| formula | symmetry | method | volume [Å³/atom] |
|---|---|---|---|
| ordered Cd0.5Zn0.5SnO3 | #146 | PET-OMAD-S (machine-learned potential) | 12.2 |